Calculated properties

1. (001) face of monoclinic HfO2, reconstructed while bare and then modified by replacing O with 2 F at 2.8 per nm², recoil ejection of Hf from the surface, kick along the outward normal to the Hf atom, which has 4 Hf-O and 2 Hf-F bonds to the surface and lies 1.21 Å below the highest atom, 1.06 nm² cell at 0 K, one trajectory after a recoil of 17.24 eV, the departing fragment being the kicked atoms with any ligands that hung on them, less any that have broken away: r2SCAN molecular dynamics maximum restoring force on the departing fragment 6.82 eV/Å, rise of the departing fragment at the peak restoring force 0.58 angstrom